VRh3 (space group Pm-3m) (spin-orbit: if heavy) was studied in anisotropic Eliashberg theory in r²SCAN, where its Tc (anisotropic Eliashberg, r2SCAN, any SOC correction included) equals 0.0 K.
AuSiAs (space group R3m) (temperature: 300) was studied in DFT-r2SCAN, where its κph ∥ c (300 K, BTE, r2SCAN) equals 17.48 W m⁻¹ K⁻¹.
TmTh2Pt2AgSn3 (space group Amm2) was studied in r²SCAN+rVV10, where its formation enthalpy equals -0.88 eV/atom.
Na5Ca2N (space group R-3m) (spin-orbit: if heavy) was studied in DFT-r2SCAN, where its 300 K resistivity of 8-nm-wide square nanowires from r2SCAN, corrected for spin-orbit interaction where applicable equals 14.1 μΩ-cm.
Lu4Be3O9 (space group P21/c) was studied in r²SCAN0, of the electrons alone, at long wavelengths, where its refractive index (RI) equals 1.787 and its birefringence Δn equals 0.039.
Within r²SCAN+rVV10, Mg6Be24Se25S5 (space group Pm) is found to have an average volume per atom of 17.3 A^3/atom.
Ni2OsIr2 (space group C2/m) was studied in DFT-r2SCAN, where its rigidity modulus equals 162 GPa and its Young's modulus E equals 417 GPa.
BaCu2SnTe2Se2 (space group P3121) was studied in r²SCAN+rVV10, where its net spin moment equals 0.00 Bohr magnetons per atom.
zinc diarsenide (space group Pna21) was studied in r²SCANh, where its electronic dielectric constant equals 9.77, its lowest optical phonon frequency ω_opt(Γ) equals 59 1/cm and its wavenumber of the highest vibrational mode at the Brillouin zone center with TO–LO splitting equals 277 1/cm.
Tl4Al3Si3O12F (space group P-43n) was studied in DFT-r2SCAN, where its average volume per atom equals 17.2 A^3/atom.
Within DFT-HSE06, NaSmGeO4 (space group Pnma) (remark: without spin-orbit coupling) is found to have an assured DOS mass md* for electrons from HSE06 of 0.44 m_e and a minimum vertical separation between the two lowest conduction bands near the CBM (HSE06, up to 5 eV) of 1.16 eV.
Within r²SCAN+rVV10, ZrCoRuIn (space group F-43m) is found to have a bulk modulus of 159 GPa.